r2SCAN run on tetragonal Ti₃Ge₂ (P4/mbm, tetragonal) (remark: the magnetic order is undecided) finished: largest local moment = 0.37 μB, magnetic polarization J = 0.00 T, abs((N_↑ − N_↓)/(N_↑ + N_↓)) at E_F = 0.00 %, energy of the lowest non-ferromagnetic order relative to the ferromagnetic state = -3 meV per magnetic atom
r2SCAN+U run on tetragonal lead nickel vanadate (I4₁cd, tetragonal) finished: largest local moment = 1.68 μB, magnetic polarization J = 0.00 T, energy of the lowest non-ferromagnetic order relative to the ferromagnetic state = -14 meV per magnetic atom
r2SCAN run on rhombohedral Ti₃Ir₃Al₂ (R3̄m, rhombohedral) finished: largest local moment = 0.35 μB, magnetic polarization J = 0.16 T, abs((N_↑ − N_↓)/(N_↑ + N_↓)) at E_F = 22 %, energy of the lowest non-ferromagnetic order relative to the ferromagnetic state = 7 meV per magnetic atom
r2SCAN run on Zn2Mn3O8 (P4332) (remark: the magnetic order is undecided) finished: largest local moment = 2.42 μB, magnetic polarization J = 0.00 T, energy of the lowest non-ferromagnetic order relative to the ferromagnetic state = -2 meV per magnetic atom